According to rev-vdW-DF2, rhombohedral InBN2 (space group No. 155) (at 8 GPa) has a D(E) averaged from about 0.4 eV below to about 0.4 eV above EF of 0.120 states/eV per atom.